Calculated properties

We ran rigid-ion Morse (force field) on Si2GeO6 (C222) (-1.2% (100) biaxial strain) and found that its E(ε) − E(0) is 2.568 meV/atom and its average in-plane normal stress (+ tensile, − compressive) is -2.287 GPa.